tetragonal Ca5In in P4/mmm, tetragonal
functional: r2SCAN+rVV10
electronic DOS in a window of about ±0.4 eV centered on the Fermi energy: 0.867 states/eV per atom

hexagonal YNiZn4 in P-6m2, hexagonal
functional: r2SCAN+rVV10
electronic DOS in a window of about ±0.4 eV centered on the Fermi energy: 0.515 states/eV per atom

tetragonal Zr2In3 in P4/m, tetragonal
functional: r²SCAN
electronic DOS in a window of about ±0.4 eV centered on the Fermi energy: 0.464 states/eV per atom

LaCo2GeN in Cmcm
functional: GGA-PBEsol
electronic DOS in a window of about ±0.4 eV centered on the Fermi energy: 0.802 states/eV per atom
spin polarization near E_F: 6.93 %
Voigt–Reuss–Hill shear modulus: 70.56 GPa
Hill-averaged Young's modulus: 184.2 GPa
largest atomic spin magnetic moment: 0.298 Bohr magnetons
polycrystalline Poisson's ratio ν (Hill average): 0.305

cubic MoFe4Rh in F-43m, cubic
functional: r²SCAN
remark: doubtful
electronic DOS in a window of about ±0.4 eV centered on the Fermi energy: 0.895 states/eV per atom
spin polarization near E_F: -38.03 %
largest atomic spin magnetic moment: 2.605 Bohr magnetons

monoclinic Y4PdNi in C2/c, monoclinic
functional: GGA-PBEsol
electronic DOS in a window of about ±0.4 eV centered on the Fermi energy: 1.193 states/eV per atom

BaAg2Sn2 in Fmmm
functional: r²SCAN
electronic DOS in a window of about ±0.4 eV centered on the Fermi energy: 0.380 states/eV per atom

cubic Pd4MgAl3 in Im-3m, cubic
functional: GGA-PBEsol
electronic DOS in a window of about ±0.4 eV centered on the Fermi energy: 0.352 states/eV per atom
Voigt–Reuss–Hill shear modulus: 47.11 GPa
Hill-averaged Young's modulus: 128.3 GPa
highest Gamma-point phonon wavenumber of the calculated cell: 321.4 cm⁻¹
polycrystalline Poisson's ratio ν (Hill average): 0.361
speed of sound (longitudinal, polycrystalline): 5.322 km s⁻¹